Computed values

In_Sn point defect in unsupported puckered 2D SnSe / r2SCAN+rVV10 (remark: such values missed their lab check) / transition level (+/−) above Ev 0.50 eV / transition level (+/−) below Ec 0.88 eV / vacuum-aligned ε(+1/-1) -4.15 eV
GaN(10-10) surface without adsorbates, reaction GeH4(g) → GeH3* + H* (dissociative adsorption; GeH3 goes to the N atom and H to the Ga atom) at two bonded surface atoms (bare Ga and bare N), surface cell area 1.32 nm² / r2SCAN+rVV10 / Bader charge on the reacting Ga atom in the transition state 1.60 e / Bader charge on the reacting N atom in the transition state -1.65 e / Bader charge on the reacting Ge atom in the transition state 1.47 e / Bader charge on the reacting H atom in the transition state -0.45 e
a-InGaZnO (In:Ga:Zn = 4:2:3), O atom (bonded to 1 In and 3 Zn; 2.89 Å from the defect) at an O vacancy (charge 0; the missing O was bonded to 3 In and 1 Zn; nearest metals In at 1.8 Å, Zn at 1.8 Å, In at 2.5 Å, In at 3.1 Å and Zn at 3.6 Å) / DFT-r2SCAN (remark: not checked against measurements; a learned potential made the glass; with the core hole its sign may differ) / initial-state contribution to the O 1s binding energy shift from the average over O atoms in the defect-free film 0.49 eV / initial-state O 1s core-level shift (CLS) from the same atom's binding energy in the pristine structure 0.17 eV
the reaction CH3OH* → CH3O* + H* on Ru(10-11) / harmonic transition-state theory on r2SCAN+rVV10//rev-vdW-DF2 (remark: the same calculation in rev-vdW-DF2 missed its lab check on barriers) / log10 kf(200 °C) in s⁻¹ 8.8 / log10 kf(300 °C) in s⁻¹ 9.4 / log10 kf(400 °C) in s⁻¹ 9.9 / log10 kb (s⁻¹ per site, unit coverages) at 300 °C -0.2 / log10 of the reactive uptake coefficient per gas-surface collision at T = 300 °C 0.0
gaseous BH3(PH3)⁻, doublet, in loosely held pieces, anion of: trihydrido(phosphine)boron / ωB97X-D3(BJ) (remark: the ion is at best metastable) / minimum B-H distance 1.229 Å / B–P distance 3.285 Å
amorphous HfO2 on monolayer WSe2, W atom (bonded to 5 Se at 2.47 to 2.55 Å; 2.6 Å from the defect's centre; 3.0 Å into the monolayer WSe2 from the interface) at a Se vacancy (charge -2; 1.6 Å into the monolayer WSe2 from the interface) in a stack / HSE06 on HSE06+D3(BJ) geometries (remark: one small model of the interface) / q_IAO(W) in the ground state 0.17 e
a shorted capacitor of tetragonal (P4mm) BaTiO3 (001) between RuO2-ended SrRuO3(001) electrodes, 17 cation planes thick, ending in BaO, at -1% biaxial strain, cubic perovskite SrRuO3 strained to fit the film, abrupt single-domain model / TASK on r2SCAN+rVV10 geometries (remark: not checked against measurements; sensitive to spin; a band edge is near the Fermi level in r2SCAN+rVV10, so carriers may spill into the film) / out-of-plane electric field in the film (negative when opposite to the polarization) -3.4 MV/cm
wurtzite AlN with In on 16.7% of the cation sites and Y on 16.7% of the cation sites, stress-free, one quasi-random Al32In8Y8N48 cell / DFT (LDA) / static dielectric tensor component ε11 = ε22 at constant strain (3 ∥ c) 10.07 / static dielectric constant along c at fixed strain 12.11
a-InGaZnO (In:Ga:Zn = 10:1:1), O atom (bonded to 4 In at 2.15 to 2.19 Å), quenched structure 2, no defects / r2SCAN with semicore states (remark: such values missed their lab check; a learned potential made the glass) / C_Q (e²qQ/h) of ¹⁷O -1.63 MHz
InGaZnO4 in P2/m, monoclinic, Cr substituting for Ga, Ga and Zn ordered in rows, charge +2, spin 1/2, about Cs symmetry, nucleus: Zn with 4 O at 1.95 to 2.02 Å, 3.31 Å from the atom with the most spin, mean of 2 alike / PBEsol on HSE06 geometries (remark: the isotropic part lacks core polarization) / isotropic hyperfine coupling constant of ⁶⁷Zn 5.32 MHz / axial hyperfine parameter b(⁶⁷Zn) (where A∥ = a + 2b) 0.26 MHz
a free-standing (110) film of 6 cation layers cut from tetragonal (P42/nmc) HfO2, indexed on a 3.6 × 3.6 × 5.2 Å cell, with 1 NH3 taken up on each face per 26 Å² cell / r2SCAN+rVV10 (remark: not checked against measurements; the film left that phase as it relaxed, and what it became depends on the search) / interlayer spacing between cation layers 1 and 2 (numbered from the surface, averaged over both faces) 2.625 Å / interlayer spacing between cation layers 2 and 3 (numbered from the surface, averaged over both faces) 2.631 Å / interlayer spacing between cation layers 3 and 4 (numbered from the surface, averaged over both faces) 2.632 Å
Al2O3 (amorphous, 7.2 surface OH per nm²), surface O atom (bonded to Al, and to P of the adsorbate; level with the adsorbate-free surface's top heavy atom) beside reacted PCl3 (split into Cl2P (on O) and HCl (with H from the slab, with no bond to the surface)), adsorbed at a surface density of 0.90 × 10¹⁴ per cm² / r2SCAN+rVV10 (remark: one small patch, and a learned potential made the glass; the surface is metastable, as it has a lower form; other products may be lower) / d_O-Al 1.80 Å / substrate–adsorbate bond distance d(O–P) 1.54 Å
gaseous Hf(OiPr)4, name: tetraisopropoxohafnium / ωB97M-V without VV10//ωB97X-D3(BJ) (remark: not checked against measurements) / static isotropic electronic polarizability α_iso 30.9 Å^3
bare wurtzite ZnO(10-10), surface Zn atom (bonded to 3 O, and to Cl of the adsorbate; 0.1 Å above the adsorbate-free surface's top heavy atom; one of 4 alike) beside the adsorbed product of the step HfCl3* → HfCl2* + Cl* (earlier: HfCl4 dissociates at its bond to Cl), coverage 0.75 per nm² / HSE06 ΔSCF on r2SCAN+rVV10 geometries (remark: its lab check passed, but had no case like this; the product may have lower forms) / Zn 2p3/2 chemical shift referenced to the substrate's own Zn 2p3/2 line 0.68 eV
the fourth intermediate in the aqueous cleavage of the Si-O bond of SiF3-OB(OH)3⁻ (a cluster model of borosilicate glass) by water (helped by H3PO4), 3 further explicit waters, etchant at 1 mol/L, associative path; at this point: adduct / ωB97M-V/SMD//B3LYP-D4 / Wiberg bond index of the Si–O bond to the leaving group 0.42 / net atomic charge of the silicon centre from intrinsic atomic orbitals 1.96 e / IAO atomic charge on the departing O atom -0.74 e
isolated neutral Ca–Ca atom pair, lowest potential curve found, separated-atom asymptote set to zero / scalar-relativistic ωB97M-V (remark: not checked against measurements) / pair potential V(r) at r = 0.2 Å 7785.5 eV / pair potential V(r) at r = 0.25 Å 5004.7 eV / pair potential V(r) at r = 0.3 Å 3305.6 eV / pair potential V(r) at r = 0.35 Å 2268.0 eV / pair potential V(r) at r = 0.4 Å 1614.2 eV / pair potential V(r) at r = 0.45 Å 1179.9 eV